Formula & Symmetry & Theory & Remark & Volume [Å³ per atom] \\
\hline
ZrAgZn4 & F-43m & vdW-DF3-opt2 & - & 15.8 \\
CrYO₃ & R3̄c & DFT (PBEsol) & not the ground state & 10.7 \\